DFT results

GGA-PBEsol run on BaRu2BP (100) surface in I4mm, No. 107, 6.0 Å thick film finished: density of electronic states g(E) within roughly 0.2 eV on either side of the Fermi level = 0.622 states/eV per atom
r²SCAN run on Ti7Cu3Al4 in P4mm, Sn substituting for Al (site 2 of 4), 25% Sn finished: lattice constant a = 2.861 Å, cell length c = 26.76 Å, ⟨d⟩ from the doped site to its 12 NNs = 2.951 Å, volumetric strain based on volume per atom = 3.222 %